Simulation summary

- SiO2 (P1): r2SCAN+D3(BJ)-ATM calculated band gap E$_g$ 6.55 eV; vs expt.: SiO2 (phase not stated): band gap 9.0 eV (300 K)
- In$_2$S$_3$, two-dimensional structure: DFT (PBE) calculated band gap E$_g$ 1.12 eV